Computed values

| Crystal | Symmetry | Case | Functional | Remark | Specific surface energy [J/m^2] | measured |
|---|---|---|---|---|---|---|
| rock-salt ZrN (110) | No. 225 | slab thickness = 9.7 Å | DFT-PBEsol | doubtful: it includes the strain energy of another functional's geometry | 2.81 | - |
| rock-salt NbC | Fm-3m | (110) surface, 12.6 Å film | MEAM (force field) | - | 2.65 | NbC (Fm-3m): mean surface energy = 2.35 J/m² |
| InN (112̄0) | - | slab thickness = 3.6 Å | revPBE+D3(BJ) | doubtful: it includes the strain energy of another functional's geometry | 1.44 | - |
| GaAlNP (112̄0) | No. 156 | slab thickness = 3.5 Å | MACE-MPA-0 (machine-learned potential) | - | 0.54 | - |